{"compound": "amorphous Ga-Zn oxide (Ga:Zn = 1:1)", "system": "Zn atom (with a share of the trapped electrons; neighbours O at 1.85 and 2.33 Å; nearest metal Ga at 2.40 Å; 2.17 Å from the defect) at an O vacancy holding one H (charge -1; as H on metal; the missing O was bonded to 2 Ga and 1 Zn; nearest metals Ga at 1.7 Å, Ga at 2.0 Å, Zn at 2.2 Å, Ga at 3.6 Å and Ga at 3.6 Å)", "method": "r2SCAN", "remark": "such values missed their lab check; a learned potential made the glass; metals trap two of the electrons", "⁶⁷Zn quadrupolar coupling constant C_Q [MHz]": -54.0, "EFG asymmetry parameter η": 0.42}
{"compound": "amorphous indium gallium zinc oxide with an atomic ratio of In:Ga:Zn = 2:1:3", "system": "Zn atom (bonded to 4 O; 3.39 Å from the defect) at interstitial H (charge -1; as H on metal; nearest metals In at 1.8 Å, Zn at 2.4 Å, Zn at 2.5 Å, In at 2.8 Å and Zn at 3.0 Å)", "method": "LAK on r²SCAN geometries", "remark": "such values missed their lab check; a learned potential made the glass; usually not the lowest form at this charge", "⁶⁷Zn quadrupolar coupling constant C_Q [MHz]": -28.7}
{"compound": "amorphous InZnO_x (In/Zn = 1/5)", "system": "Zn atom (bonded to 4 O; 3.75 Å from the defect) at interstitial H (charge +1; as a hydroxyl; nearest metals Zn at 2.4 Å, Zn at 2.4 Å, Zn at 2.6 Å, Zn at 2.6 Å and In at 2.7 Å)", "method": "LAK on r²SCAN geometries", "remark": "such values missed their lab check; a learned potential made the glass", "⁶⁷Zn quadrupolar coupling constant C_Q [MHz]": 10.1}
{"compound": "amorphous GaZnO_x (Ga/Zn = 2/1)", "system": "Zn atom (bonded to 4 O; to 6 O without the defect; 2.45 Å from the defect) at an O vacancy holding one H (charge +1; as H on metal; the missing O was bonded to 2 Ga and 2 Zn; nearest metals Ga at 1.7 Å, Ga at 2.2 Å, Zn at 2.5 Å, Zn at 2.5 Å and Zn at 2.9 Å)", "method": "HSE06 on r²SCAN geometries", "remark": "such values missed their lab check; a learned potential made the glass; the sign means little, as η is near 1", "⁶⁷Zn quadrupolar coupling constant C_Q [MHz]": -28.1}
{"compound": "amorphous InZnO_x (In/Zn = 1/1)", "system": "Zn atom (neighbours O at 1.82, 1.86 and 2.00 Å; nearest metal Zn at 2.81 Å; 2.62 Å from the defect) at an O vacancy (charge +2; the missing O was bonded to 1 In and 3 Zn; nearest metals In at 1.9 Å, Zn at 2.2 Å, Zn at 2.6 Å, Zn at 3.0 Å and Zn at 3.3 Å)", "method": "LAK on r²SCAN geometries", "remark": "such values missed their lab check; a learned potential made the glass; includes a lasting rearrangement of the glass", "⁶⁷Zn quadrupolar coupling constant C_Q [MHz]": 54.1, "EFG asymmetry parameter η": 0.64}
{"compound": "amorphous indium gallium zinc oxide with an atomic ratio of In:Ga:Zn = 5:1:6", "system": "Zn atom (bonded to 3 O and 1 H; to 4 O without the defect; 1.98 Å from the defect) at an O vacancy holding two H (charge +2; as one H on metal and a hydroxyl; the missing O was bonded to 4 Zn; nearest metals Zn at 1.9 Å, Zn at 1.9 Å, Zn at 2.0 Å, Zn at 2.0 Å and Ga at 3.6 Å)", "method": "HSE06 on r²SCAN geometries", "remark": "such values missed their lab check; a learned potential made the glass", "⁶⁷Zn quadrupolar coupling constant C_Q [MHz]": 31.3}
{"compound": "amorphous GaZnO_x (Ga/Zn = 1/5)", "system": "Zn atom (bonded to 4 O at 1.92 to 2.03 Å), defect-free, quenched sample 4", "method": "r2SCAN", "remark": "such values missed their lab check; a learned potential made the glass", "⁶⁷Zn quadrupolar coupling constant C_Q [MHz]": 16.0, "EFG asymmetry parameter η": 0.80}
{"compound": "low-density amorphous InGaZnO4 (5.24 g/cm³)", "system": "Zn atom (bonded to 3 O and 1 H; to 4 O without the defect; 1.69 Å from the defect) at an O vacancy with one H 2.4 Å away (charge -1; as H on metal; the missing O was bonded to 1 Ga and 2 Zn; the metals nearest to the vacant site are Zn at 1.5 Å, Ga at 1.6 Å, Zn at 1.6 Å, Zn at 3.5 Å and Ga at 3.6 Å)", "method": "LAK on r²SCAN geometries", "remark": "such values missed their lab check; a learned potential made the glass; metals trap two of the electrons, and in HSE06 such forms are almost never as stable as charge +1", "⁶⁷Zn quadrupolar coupling constant C_Q [MHz]": -16.6}